B-segregated Cu(111)/Ru(0001) coincidence interface, one solute atom per 0.72 nm², matched at 13:12 surface cells, rotated by 16.1°, Ru strained by -2.7% and -2.7% by DFT (r2SCAN) (remark: not checked against measurements; an idealized interface, with no sites tried inside the Ru; the conductor would break within itself first) → free-surface segregation energy from an interstitial site in bulk Cu (negative if bound) (solute on the Cu fracture surface) -0.33 eV
B at the coincidence interface of Cu(111) with β-Si3N4(0001), one solute atom per 0.50 nm², matched at 9:1 surface cells, rotated by 0°, Si3N4 strained by -0.3% and -0.3% by DFT (r2SCAN) (remark: not checked against measurements; an idealized interface, with no sites tried inside the Si3N4; the fracture surfaces are metastable; may not be fully relaxed; the conductor would break within itself first; includes a transfer of charge that parted faces wouldn't have) → free-surface segregation energy from an interstitial site in bulk Cu (negative if bound) (solute on the Si3N4 fracture surface) -2.70 eV
C at the coincidence interface of Cu(111) with Al-terminated wurtzite AlN(0001), one solute atom per 0.72 nm², matched at 13:9 surface cells, rotated by 13.9°, AlN strained by -2.2% and -2.2% by DFT (r2SCAN) (remark: not checked against measurements; an idealized interface, with no sites tried inside the AlN; the conductor would break within itself first; includes a transfer of charge that parted faces wouldn't have) → free-surface segregation energy from an interstitial site in bulk Cu (negative if bound) (solute on the AlN fracture surface) -1.75 eV
H at the Σ17 (410)[001] symmetric tilt grain boundary in fcc Cu, one solute atom per 0.79 nm² by DFT (r2SCAN) (remark: not checked against measurements) → free-surface segregation energy from an interstitial site in bulk Cu (negative if bound) (solute at its most stable site on either fracture surface) -0.72 eV